DFT results

Crystal  Case  Functional  Remark  Result
bare Pd(111) surface  Zn atom (in C2H5Zn; bonded to C, and to 3 Pd of the surface) of the adsorbed product of the step ZnEt2 → ZnEt* + Et*, θ = 0.95 nm⁻²  PBEsol ΔSCF on r2SCAN+rVV10 geometries  not checked against measurements; the product may have lower forms  core-level Zn 2p3/2 binding-energy shift (relative to Zn bonded to 2 C in gaseous ZnEt2, after adding the adsorbate-free surface's work function) -2.25 eV
ZnO(10-10) (wurtzite), fluorinated, 11.9 F per square nanometre  surface Zn atom (bonded to O and 2 F, and to 2 F of the adsorbate; 2.7 Å below the adsorbate-free surface's top heavy atom) beside reacted WF6 (split into F5W (on O and Zn) and F (on Zn)), θ = 0.75 nm⁻²  PBEsol ΔSCF on r2SCAN+rVV10 geometries  its lab check passed, but had no case like this; the surface is metastable, as it has a lower form; other products may be lower  core-level Zn 2p3/2 binding-energy shift (relative to the substrate's own line) 0.99 eV